{"formula": "berlinite (AlPO4)", "xc": "r²SCAN", "remark": "doubtful", "mean distance to the closest neighbouring atom [Å]": 1.560}
{"formula": "CdRuP2", "sg": "R3m, no. 160", "case": "lattice fixed to that of ZnRuP2", "xc": "GGA-PBEsol", "mean distance to the closest neighbouring atom [Å]": 2.235, "⟨d⟩ from the Cd site to its 4 NNs [Å]": 2.462}
{"formula": "alpha-HFeO2", "case": "(001) biaxial strain, ε∥ = +1.5%, ε⊥ = 0", "xc": "GGA-PBE", "remark": "not the ground state", "mean distance to the closest neighbouring atom [Å]": 1.428, "shortest bond length from O to its first coordination sphere [Å]": 1.003, "distance from oxygen to the furthest atom in its first coordination sphere [Å]": 1.993}
{"formula": "ordered Hf0.2Ti0.8Se2", "sg": "P-3m1, no. 164", "case": "(0001) biaxial strain, ε∥ = +1.5%, ε⊥ = 0", "xc": "PBE+D3(BJ)", "mean distance to the closest neighbouring atom [Å]": 2.580, "shortest bond length from Hf to its first coordination sphere [Å]": 2.643, "distance from hafnium to the furthest atom in its first coordination sphere [Å]": 2.643}